| formula | space group | system | method | remark | substitution energy [eV] |
|---|---|---|---|---|---|
| geikielite (MgTiO3) | R-3 | Hf substituting for Mg, 1 in 8 | LDA | doubtful: it includes the strain energy of another functional's geometry | 0.11 |
| anti-CdI2-type Ti2O | P-3m1 | Ag substituting for Ti, 1 in 18 | TM | doubtful: it includes the strain energy of another functional's geometry | 2.67 |
| ScFeCo2C | P4/mmm | Al substituting for Co, 1 in 12 | PBEsol | - | 0.91 |
| cobalt distannide | I4/mcm, #140 | Rh_Co, 1 in 8 | PBEsol | - | -0.92 |
| Mg3Nb6O11 | P-3m1 | Li substituting for Mg (4-fold site), 1 in 9 | PBEsol | - | 0.77 |
| Sr2ZnS3 | Pnma, #62 | Bi_Zn, 1 in 8 | r²SCAN+SOC | doubtful: it includes the strain energy of another functional's geometry | 3.85 |
| chalcopyrite CuBS2 | - | Al_B, 1 in 10 | r2SCAN | - | -1.64 |
| In3BiTe4 | Pmmn, #59 | Pb_In (site 2 of 2), 1 in 12 | HSE06 | doubtful: it includes the strain energy of another functional's geometry | -0.15 |
| AlB2-type manganese diboride | - | Zn_Mn, 1 in 8 | rVV10 | doubtful: it includes the strain energy of another functional's geometry | 3.11 |
| Hf3Fe2Ni | P4/mmm | Pd substituting for Ni, 1 in 4 | PBEsol | - | -0.27 |
| Y3Pd2 | R-3, #148 | Zr_Y (10-fold site), 1 in 18 | r²SCAN+SOC | doubtful: it includes the strain energy of another functional's geometry | 0.66 |
| Cu4Zn8Sn | C2/m, #12 | Cd_Zn (14-fold site), 1 in 16 | r2SCAN | - | 0.26 |
| Y3AlO6 | Cmc21, #36 | Cd_Al, 1 in 4 | MS-B86bl | doubtful: it includes the strain energy of another functional's geometry | 7.12 |
| D03 Cu3Al | - | Cr_Al, 1 in 8 | PET-OMat-S (machine-learned potential) | - | 1.77 |
| Zr5ZnSn3 | P63/mcm | Ga substituting for Sn, 1 in 12 | r2SCAN | - | 0.38 |
| body-centered cubic tungsten | - | Pt_W, 1 in 32 | r²SCAN+SOC | doubtful | 1.01 |
| silver sulphide | Cmcm, #63 | Pb_Ag (6-fold site), 1 in 16 | r2SCAN | - | 0.64 |
| Zn3SSeTe | Imm2, #44 | Cl_Se, 1 in 5 | r²SCAN+D4 | - | 1.46 |
| tin(IV) sulfide | I-42d, #122 | Bi_Sn, 1 in 10 | HSE06 | doubtful: it includes the strain energy of another functional's geometry | 1.81 |
| MnGa4 | R-3m, #166 | Ta_Mn, 1 in 6 | r2SCAN | doubtful: it includes the strain energy of another functional's geometry | 0.61 |
| MnCoGe | P63/mmc, #194 | Rh_Co, 1 in 12 | r2SCAN | doubtful | -0.70 |
| Ni5Al3 | Cmmm, #65 | Ag_Ni (next to 6 Al and 7 Ni), 1 in 20 | HSE06 | - | 1.73 |
| NbRu2RhAl2 | P4mm, #99 | Au_Ru (8-fold site), 1 in 8 | PET-OMat-S (machine-learned potential) | - | 0.62 |
| TiNbCo4Al2 | P-4m2, #115 | Ag_Ti, 1 in 4 | HSE06 | doubtful | 1.37 |